When Si: the Si(001) surface with 1 N, 2 O and 2 H added, structure 1d4a07 is calculated with PBEsol, the E − E_start is -3.62 eV.
When HfNbS (P4/nmm) is calculated with r2SCAN+rVV10, the V/N is 17.9 Å³/atom.
When Pb2InBr5 (#140) is calculated with HSE, the calculated band-gap energy is 3.28 eV.
When a (211) slab of Ba3GeO (#221) is calculated with GGA-PBE (remark: perhaps lowered by a distortion), the surface energy per unit area is 0.42 J/m².
We ran GGA-PBEsol on interstitial H in TiNbMoB6 (P-6m2) and found that its binding energy for single-H insertion is -1.93 eV, its volume occupied by a single inserted H atom is 2.7 Å³ and its change in total cell magnetisation on addition of one hydrogen atom is 0.00 μ_B.
We ran r2SCAN+rVV10 on BiTh3O5 (#129) and found that its density is 10.66 g/cc, its decomposition energy ΔEd (compound minus competing phases) is 56 meV atom⁻¹, its cohesive energy per atom is 7.58 eV/atom and its Fermi-level density of states is 0.14 per eV per atom.
We ran r2SCAN+rVV10 on MgZnO2 (P4/mmm) and found that its ΔEf is -2.31 eV/atom.
We ran r²SCAN on ThCr2Si2-type SrCo2Si2 and found that its density is 5.26 g/cc, its decomposition energy ΔEd (compound minus competing phases) is -10 meV atom⁻¹, its cohesive energy per atom is 4.57 eV/atom and its Fermi-level density of states is 0.31 per eV per atom.
When Pd4Sb (#87) is calculated with r²SCAN, the V/N is 15.9 Å³/atom.
When diamond (111) terminated with 2/3 H and 1/3 OH under −0.7% strain is calculated with GGA-PBEsol, the energy change upon grafting is 0.308 eV per site.
We ran r²SCAN on Y3GaPI (#156) and found that its calculated band-gap energy is 0.00 eV.
We ran r²SCAN on NpBi2 (#11) and found that its net magnetization is 0.00 μB/atom.
We ran GGA-PBEsol on Cr3Ge (#223) and found that its density is 8.18 g/cc and its Fermi-level density of states is 0.75 per eV per atom. Measurements on it find a density of 7.68 g/cm³ (cubic, theoretical).
We ran r2SCAN-D4 on the beryllium ZIF whose ligands have F, N and N at positions 2, 4 and 5, respectively and found that its bulk modulus B is 15.8 GPa and its density is 0.971 g/cc.
When Ca2NiCu (#225) is calculated with r²SCAN, the ΔEf is 0.06 eV/atom.
When Sr2OsH6 (#225) is calculated with r²SCAN, the V/N is 12.3 Å³/atom.
When TlAlF6 (P42/m) is calculated with r2SCAN+rVV10, the effective hole mass mh* along the direction of largest mass is 26.39 mₑ, the energy separation between the highest and second-highest valence bands at the VBM k-point is 0.23 eV, the minimum energy separation to the next conduction band for states near the CBM is 1.66 eV and the smallest separation ΔE_min to the next band for near-edge hole states is 0.09 eV.
We ran r2SCAN, against HSE06's band edges on Tl on the Pb site in phoenicochroite (Pb2CrO5) and found that its depth ΔE of the deepest defect level from the closer of Ec and Ev is 1.19 eV, its donor transition level below the conduction band minimum is 1.46 eV and its acceptor ionization energy ΔEA from the valence band edge is 1.19 eV.
We ran r²SCAN on Cs2Cu9Te2Se5 (#107) and found that its net magnetization is 0.00 μB/atom.
We ran r²SCAN on Zr2CoNi (#225) and found that its ΔEf is -0.30 eV/atom.
When LaCuAs2 (#129) is calculated with GGA-PBEsol, the ΔEf is -0.89 eV/atom.
We ran PBEsol Born-Oppenheimer dynamics with relativistic knock-on kinematics on an atom of germanium dislodged from its site in a SiC lattice held at −2.5% strain and found that its knock-on threshold electron energy is 520 keV.
When a (101) slab of WIr (#123) is calculated with GGA-PBE, the surface energy per unit area is 2.70 J/m².
When CsAu (#225) is calculated with HSE, the calculated band-gap energy is 2.50 eV. When CsAu (CsCl type, Pm-3m) is measured, the optical gap is 2.6 eV (298 K).